Simulation summary

Y3In5N8 (space group Cmm2) (on the lattice of Y3Sc5N8) was studied in PW91, where its electron band mass equals 0.20 m₀. cubic WAl<sub>2</sub> (space group Fm-3m) was studied in EAM (force field), where its average volume per atom equals 22.0 Å³ per atom.